First-principles data

Q: What does MACE-MPA-0 (machine-learned potential) give for Ga2Al3SbP4 [Cm, #8]?
A: The formation energy is -0.46 eV/atom.

Task: estimate the MACE-MPA-0 (machine-learned potential) result for Ba4Hg2AsP3 [Cm, #8].
Answer: volume 31.8 Å³/atom

Task: estimate the r²SCAN+rVV10 result for the V_Ca^{0} defect in Ca3YAu4 [Im-3m, #229] (32-atom supercell, referenced to the pure elements).
Answer: formation energy 2.37 eV

Task: estimate the LDA result for the (10-10) surface of Al5Si [P-62m] (12.7 Å film).
Answer: work function 4.35 eV

Task: estimate the PBEsol result for Pd4BiP [Cm, #8].
Answer: volume 16.7 Å³/atom

Task: estimate the PBEsol result for the V_Co^{0} defect in MnCoZn2 [P4mm, #99] (32-atom supercell, referenced to the pure elements) (remark: doubtful: it relaxed to a cell whose proportions differ from the given one's by over 8%).
Answer: formation energy 1.92 eV

Q: What does PBEsol give for Ga substituting for Sn in SnSb11 [P3m1] (1 in 4)?
A: The density of states within about 0.4 eV of the Fermi level is 0.333 states/eV per atom.

Q: What does PBEsol give for the Cd3HgS2Se2 (11-20) surface [R3m, #160] (slab thickness = 10.5 Å)?
A: The ionization potential is 5.69 eV.

Q: What does HSE06 give for IrRhP4 [Pc, #7]?
A: The volume is 14.9 Å³/atom.

Task: estimate the WC result for Ba3Au3In6SiGe2 [Fmm2, #42] (remark: doubtful: it includes the strain energy of another functional's geometry).
Answer: formation energy -0.55 eV/atom

Q: What does HSE06 give for a neutral Zr-on-Pd antisite in ZrPdSb [Pnma] (24-atom cell)?
A: The density of states within about 0.4 eV of the Fermi level is 0.430 states/eV per atom.

Q: What does PBEsol give for the Br_i^{0} defect in Cs2SnHgBr6 [R-3, #148] (30-atom simulation cell)?
A: The largest shift of a host atom is 2.272 Å.